Calculated properties

Within RPBE on rescaled rev-vdW-DF2 geometries, Al substituting for one Ir atom 0.7 Å beneath the stepped Ir(211) surface (remark: the same calculation in rev-vdW-DF2 missed its lab check on pure metals) is found to have a substitutional formation energy E<sub>form</sub> (Al supplied by solid aluminum, Ir removed to solid iridium) of -1.97 eV and an E<sub>segr</sub> from a like site at 4.6 Å depth to this site (negative if exothermic) of -0.66 eV. W in place of one Ta atom 4.0 Å below the Al-terminated Al3Ta(110) surface was studied in rev-vdW-DF2 (remark: this method missed its lab check on pure metals), where its substitutional formation energy E<sub>form</sub> (W supplied by solid tungsten, Ta removed to solid tantalum) equals 0.60 eV. the Pt(111) slab with a single Mo-for-Pt substitution at 4.6 Å depth was studied in BEEF-vdW on rescaled rev-vdW-DF2 geometries (remark: the same calculation in rev-vdW-DF2 missed its lab check on pure metals), where its substitutional formation energy E<sub>form</sub> (Mo supplied by solid molybdenum, Pt removed to solid platinum) equals -1.67 eV. Within PBEsol on r²SCAN geometries, Hf at an Ti site in a-TiN (avg. over sites) (remark: not checked against measurements; a learned potential made the glass) is found to have a formation energy of the substitutional atom, bulk Hf and Ti references of -0.02 eV. Within RPBE on rescaled rev-vdW-DF2 geometries, substitutional Sb at the Nb site 0.7 Å below the Si-terminated NbSi<sub>2</sub>(10-12) surface (Sb does not stay on-site when relaxed) (remark: the same calculation in rev-vdW-DF2 missed its lab check on pure metals) is found to have a substitutional incorporation energy (Sb source: gaseous SbH<sub>3</sub> minus 3/2 H<sub>2</sub>, Nb sink: crystalline Nb) of 0.38 eV. Ni in place of one Si atom 3.1 Å below the Si-terminated PtSi(011) surface (axes b < a < c, Ni relaxes off the site) was studied in rev-vdW-DF2 (remark: this method missed its lab check on pure metals), where its substitutional incorporation energy of Ni from its ferromagnetic elemental solid, with the displaced Si placed in solid Si equals 1.15 eV and its E<sub>segr</sub> from a like site at 5.1 Å depth to this site (negative if exothermic) equals 0.18 eV. the Ru(0001) slab with a single Al-for-Ru substitution at 4.2 Å depth was studied in rev-vdW-DF2 (remark: this method missed its lab check on pure metals), where its substitutional formation energy E<sub>form</sub> (Al supplied by solid aluminum, Ru removed to solid ruthenium) equals -0.56 eV. Ga in place of one Si atom 4.2 Å below the Ru/Si-terminated CsCl-type RuSi(110) surface was studied in rev-vdW-DF2 (remark: this method missed its lab check on pure metals), where its substitutional incorporation energy (Ga source: gaseous GaH<sub>3</sub> minus 3/2 H<sub>2</sub>, Si sink: crystalline Si) equals -1.01 eV. Within BEEF-vdW on rescaled rev-vdW-DF2 geometries, Al in place of one Ti atom 3.8 Å below the Si/Ti-terminated Ti5Si3(0001) surface (remark: the same calculation in rev-vdW-DF2 missed its lab check on pure metals; not fully relaxed) is found to have a substitutional formation energy E<sub>form</sub> (Al supplied by solid aluminum, Ti removed to solid titanium) of 1.02 eV. Within rev-vdW-DF2, a single Ag-for-Rh substitution 0.5 Å deep in Si-terminated RhSi(011) (MnP prototype) (indexed with b < a < c) (remark: this method missed its lab check on pure metals) is found to have a substitutional formation energy E<sub>form</sub> (Ag supplied by solid silver, Rh removed to solid rhodium) of 1.55 eV and an E<sub>segr</sub> from a like site at 3.3 Å depth to this site (negative if exothermic) of -0.46 eV. Si_Ni antisite 1.6 Å below the Ni/Si-terminated NiSi(010) surface (indexed with b < a < c) was studied in r²SCAN+rVV10 on rescaled rev-vdW-DF2 geometries (remark: the same calculation in rev-vdW-DF2 missed its lab check on pure metals; metastable, as a structure with a displaced host atom lies lower), where its Si_Ni defect formation energy (μ_Si from solid Si, μ_Ni from ferromagnetic bulk Ni) equals 1.96 eV and its E<sub>segr</sub> from a like site at 5.0 Å depth to this site (negative if exothermic) equals -0.76 eV. Within RPBE on rescaled rev-vdW-DF2 geometries, substitutional Rh at the Al site 2.1 Å below the Al/Ni-terminated NiAl(110) surface (remark: the same calculation in rev-vdW-DF2 missed its lab check on pure metals) is found to have a substitutional formation energy E<sub>form</sub> (Rh supplied by solid rhodium, Al removed to solid aluminum) of 1.07 eV and an E<sub>segr</sub> from a like site at 4.2 Å depth to this site (negative if exothermic) of 0.01 eV. Within RPBE on rescaled rev-vdW-DF2 geometries, one In-for-Si substitution 0.4 Å deep in TaSi<sub>2</sub>(10-12) with Si termination (remark: the same calculation in rev-vdW-DF2 missed its lab check on pure metals) is found to have a substitutional incorporation energy (In source: gaseous InH<sub>3</sub> minus 3/2 H<sub>2</sub>, Si sink: crystalline Si) of -1.47 eV and an E<sub>segr</sub> from a like site at 4.2 Å depth to this site (negative if exothermic) of -1.88 eV. Within BEEF-vdW on rescaled rev-vdW-DF2 geometries, one C-for-Al substitution 5.4 Å deep in Al<sub>3</sub>Ti(110) with Al termination (C does not stay on-site when relaxed) (remark: the same calculation in rev-vdW-DF2 missed its lab check on pure metals) is found to have a substitutional defect formation energy (μ_C from gaseous CH<sub>4</sub> minus 2 H<sub>2</sub>, μ_Al from bulk solid Al) of 3.69 eV. the δ-Ni<sub>2</sub>Si(100) slab in which one Si atom 0.6 Å below the Ni-terminated surface is replaced by Cl (lattice parameters b < a < c, Cl moves off the lattice site on relaxation) was studied in rev-vdW-DF2 (remark: this method missed its lab check on pure metals; the clean slab may be magnetic), where its ΔE for host + HCl(g) → host with Cl replacing one Si + ½ H<sub>2</sub>(g) + Si(s) equals 0.63 eV. Al/Ru-terminated RuAl(110) with one Ru atom 2.1 Å below the surface replaced by Cu was studied in r²SCAN+rVV10 on rescaled rev-vdW-DF2 geometries (remark: the same calculation in rev-vdW-DF2 missed its lab check on pure metals; the slab may have a lower magnetic state), where its substitutional formation energy E<sub>form</sub> (Cu supplied by solid copper, Ru removed to solid ruthenium) equals 0.21 eV and its E<sub>segr</sub> from a like site at 4.2 Å depth to this site (negative if exothermic) equals -0.09 eV.